Si, iridium interstitial, net spin moment: 1 μB for charge 0, 0 μB for charge -1 by HISS (remark: such values missed their lab check) => emission FWHM at 0 K for electron capture in charge state 0 0.10 eV, free-to-bound emission linewidth at 0 K (hole capture in charge state -1) 0.11 eV
a-Ga-Zn-O (cation ratio Ga:Zn = 5:1), Ga atom (neighbours O at 1.84, 1.84, 1.86 and 1.88 Å; nearest metal Ga at 3.01 Å; 4.28 Å from the defect) at interstitial H (charge 0; as H on metal; nearest metals Zn at 1.8 Å, Zn at 2.3 Å, Ga at 2.5 Å, Ga at 2.9 Å and Ga at 3.1 Å) by HSE06 on r2SCAN geometries (remark: a learned potential made the glass; this method's Ga and In couplings were 30 to 70% too small in two measured radicals; the isotropic part lacks core polarization; this form is never the stable one in HSE06) => isotropic average Tr(A)/3 of the ⁶⁹Ga hyperfine tensor 34.5 MHz, smallest-magnitude principal value of the ⁶⁹Ga hyperfine tensor 32.0 MHz, principal ⁶⁹Ga hyperfine coupling constant of intermediate magnitude 32.2 MHz, ⁶⁹Ga hyperfine tensor eigenvalue of greatest magnitude 39.4 MHz
α-Al2O3 (space group R-3c), substitutional arsenic on the aluminum site, charge -2, atom: Al with 6 O at 1.85 to 2.23 Å, 2.7 Å from the defect by r2SCAN ΔSCF (remark: such values missed their lab check, which had only other elements) => Al 2p BE shift vs. pristine crystal -0.73 eV, Al 2p initial-state CLS vs. defect-free bulk -0.37 eV, final-state relaxation contribution to the Al 2p BE shift from the perfect-lattice value -0.36 eV
Ca/Ge co-doped zinc-blende AlN (8.33% Ca and 8.33% Ge, as fractions of cation sites), stress-free, Al40Ca4Ge4N48 SQS supercell, one configuration by r2SCAN+rVV10 (remark: not checked against measurements) => energy above the wurtzite phase 31.8 meV per formula unit
hydroxylated β-Ga2O3(010) with 5.8 terminal and 5.8 bridging OH/nm², reaction O-H* + GaMe3 → O-GaMe2* + CH4 (first ligand exchange), 1.37 nm² simulation cell by transition-state theory on ωB97M-V//r2SCAN+rVV10 (remark: r2SCAN+rVV10 missed its lab check on barriers) => log10 of the surface reaction rate constant in s⁻¹, starting from the adsorbed state, at 300 °C 5.6, log10 of the surface reaction rate constant in s⁻¹, starting from the adsorbed state, at 400 °C 6.7
loss of one F atom from adsorbed CF2 to the Ir(211) surface, leaving CF* and F* by RPBE//rev-vdW-DF2 (remark: not checked against measurements) => Δ_rE for separately adsorbed species -0.51 eV
amorphous InGaZnO4 of low density (4.75 g/cm³), O atom (bonded to 1 Ga and 2 Zn; 3.81 Å from the defect) at interstitial H (charge -1; as a hydroxyl; nearest metals Zn at 2.5 Å, In at 2.6 Å, Zn at 2.6 Å, In at 3.0 Å and Zn at 3.0 Å) by r2SCAN meta-GGA (remark: not checked against measurements; a learned potential made the glass; it may ionize in a larger cell; metals trap two of the electrons, and in HSE06 such forms are almost never as stable as charge +1; without the cell's charged background, about 0.2 eV higher per unit of positive charge; with the core hole its sign may differ) => initial-state oxygen 1s core-electron binding energy minus its mean value in the film without defects 0.01 eV, initial-state chemical shift of the O 1s XPS binding energy from the same atom's defect-free value 0.23 eV
gas-phase dissociative electron attachment e⁻ + MgCp(SMe) → MgCp + SMe⁻ by PBE0-D3(BJ)//ωB97X-D3(BJ) (remark: not checked against measurements) => 0 K thermochemical limit for the reaction 1.44 eV
formation of N* and O* from NO* on a γ-TiAl(110) slab terminated by its Al layer by r2SCAN+rVV10//rev-vdW-DF2 (remark: the same calculation in rev-vdW-DF2 missed its lab check; no saddle was found on the path; the slab's lower magnetic state isn't used) => peak energy of the proposed reaction pathway with respect to the adsorbed reactant 0.00 eV
O1 Zn1, defect pair of substitutional magnesium on the zinc site and substitutional silicon on the zinc site, charge +2, atom: Si with 4 O at 1.66 to 1.67 Å, part of the defect by PBEsol ΔSCF on r2SCAN geometries (remark: such values missed their lab check; the frozen core may make Si's shifts 10 to 20% too large) => Si 2p core-level binding energy shift relative to substitutional Si on the Zn site in charge state +2 0.03 eV
Mg1 O1, aluminum interstitial by DD-RSH-CAM (remark: a further charge may be stable; a lower state may be missing; this method missed its lab check) => upper limit of the stable charge-state range 3 e, lowest value of q among the stable charge states 0.00 e
dissociation of gaseous GaH(OH)2⁻ into GaH(OH) and OH⁻ by ωB97M-V//ωB97X-D3(BJ) (remark: not checked against measurements) => fragmentation energy at 0 K 2.95 eV
O3 Sr1 Ti1 (space group Pm-3m), cubic perovskite, (001)[110] shear, remaining stress components relaxed by RPBE (remark: the same calculation in r2SCAN missed its lab check; in r2SCAN the structure is unstable, or nearly so, even before it's strained; earlier instabilities weren't tested) => ideal shear strength τ_max (first peak of true stress vs. strain) 27.1 GPa
strontium-doped HfO2 in the polar Pca2_1 phase, Sr on 3.12% of cation sites with compensating V_O on 1.56% of O sites, film orientation (111), biaxial strain -1%, one Hf31SrO63 SQS, switching path: uniform, via Pbcm, oxygen through the cation planes by r2SCAN meta-GGA (remark: the same calculation in r2SCAN+rVV10 missed its lab check; real films switch at far lower fields) => intrinsic coercive field for forward switching, from the steepest slope of the energy path 19.4 MV/cm, intrinsic coercive field from max. dE/dP along the path, backward switching 20.3 MV/cm
N1 Ta1 (space group P-6m2), interstitial fluorine (F(i)) diffusion by RPBE on rescaled r2SCAN geometries (remark: not checked against measurements; a lower path may have been missed) => E_m (3D diffusion, without ZPE) 4.31 eV, 3D diffusion barrier with r2SCAN zero-point correction 4.27 eV
gaseous ZnH(vinyl), name: hydrido(vinyl)zinc by ωB97M-V//ωB97X-D3(BJ) => C 2p character of the vertically ionized orbital 81 %, H 1s character of the vertically ionized orbital 13 %, r_rms (ionized orbital, vertical ionization) 1.6 angstrom
polar orthorhombic (Pca21) ZrO2 with Al on 3.12% of the cation sites and Ta on 3.12% of the cation sites, unstressed, one Zr30AlTaO64 special quasi-random structure, single-domain, long axis labelled 1, positive 3 along the polarization relative to the fluorite parent phase by DFT-LDA (remark: not checked against measurements) => piezoelectric stress coefficient e33 -1.85 C/m², piezoelectric stress coefficient e31 -1.51 C/m², piezoelectric stress coefficient e32 -1.83 C/m², piezoelectric stress coefficient e15 -0.23 C/m², piezoelectric stress coefficient e24 0.83 C/m²
P21/c Hf0.5Zr0.5O2, coherent with the (001) plane of the polar phase at +2% biaxial strain, in its own most stable orientation, one SQS supercell (Hf16Zr16O64) by r2SCAN+rVV10 (remark: not checked against measurements) => shortest cell edge in the pseudocubic setting 5.135 angstrom, length of the middle pseudocubic axis 5.141 angstrom, largest of the three pseudocubic cell lengths 5.355 angstrom
baddeleyite-type HfO2, defect pair of substitutional fluorine on the oxygen site and the fluorine interstitial, ground-state structure at each charge state q by DD-r2SCAN (remark: the supercell may bias an open shell's anisotropy; not checked against measurements) => minimum eigenvalue of the elastic dipole tensor P(q = -1), electron chemical potential at the VBM (positive for a defect that expands the host) 0.8 eV, median eigenvalue of P_ij for q = -1 and E_F = E_v (positive = lattice expansion) 4.1 eV, largest eigenvalue of the defect force-dipole tensor at charge -1, with the Fermi level at the valence band edge (positive when the defect expands the lattice) 9.0 eV
cubic diamond (C), hydrogen interstitial, charge 0, spin 1/2, about D3d symmetry, nucleus: C with 4 C at 1.54 to 1.56 Å, 2.53 Å from the atom with the most spin, mean of 12 alike by r2SCAN on HSE06 geometries (remark: in a test radical the isotropic part was over 25% off the all-electron value) => ¹³C Fermi contact term a 6.47 MHz, b(¹³C) (where A∥ = a + 2b) 0.82 MHz
reaction Al(EtCp)I2* → AlI2* + (EtCp)* on Al/Ir-terminated IrAl(110) by rev-vdW-DF2 (remark: this method missed its lab check; the barrier may be too low, as DFT didn't follow the whole path; the barrier may be far too high, as the path may not begin at the reactant's lowest pose) => intrinsic activation energy of the surface step, from the adsorbed reactant 0.91 eV, TS energy vs. gas-phase reactant -2.75 eV
Al3Sc(111) slab, Al/Sc-terminated, with adsorbed atomic Cl by RPBE//rev-vdW-DF2 (remark: the same calculation in rev-vdW-DF2 missed its lab check) => adsorption energy, with more negative values meaning stronger binding -3.52 eV, formation energy relative to HCl(g) and H2(g) -1.32 eV
Si2N2O (space group Cmc21), vacancy of O, in its lowest form at each charge by HSE06 hybrid DFT (remark: not checked against measurements) => defect level E(+2/0) − E_v, hydrostatic strain with ΔV/V₀ = -1.5% 1.260 eV, defect level E(+2/0) − E_v, hydrostatic strain with ΔV/V₀ = +1.5% 1.429 eV, ε(+2/0) − E_VBM at -2% biaxial (001) strain 1.155 eV, ε(+2/0) − E_VBM at +2% biaxial (001) strain 1.651 eV, (+2/0) charge transition level above the VBM at -1% strain under uniaxial stress along [100] 1.288 eV, (+2/0) charge transition level above the VBM at +1% strain under uniaxial stress along [100] 1.390 eV
gas-phase dipolar dissociation e⁻ + InBr → In⁺ + Br⁻ + e⁻ by PBE0-D3(BJ)//ωB97X-D3(BJ) (remark: not checked against measurements) => 0 K thermochemical limit for the reaction 6.42 eV